Calculated properties

Formula  Space group  Functional  Remark  Calculated direct gap E_g,dir [eV]
AlNbO₄  P-4m2  GW (G₀W₀@PBE)  -  3.482
GeTi  F-43m  HSE06  doubtful: the step to a band edge, which was taken from another method's bands, may not hold here  0.736